{"formula": "HoCoPdSn₃", "sg": "Pbcm", "xc": "GGA-PBE", "a-axis lattice constant [Å]": 13.15, "b [Å]": 6.327, "cell length c [Å]": 6.066}